Calculated properties

Q: What does DFT (r2SCAN) give for MnPd2Ag intermetallic [P4/mmm]?
A: The lightness (L*) is 82, the CIELAB a* is -1, the b* is -1 and the chroma in the CIE L*a*b* colour space is 1.

Task: estimate the hybrid DFT (HSE06) result for Ca2OSe [P4/nmm].
Answer: calculated electronic band gap 3.52 eV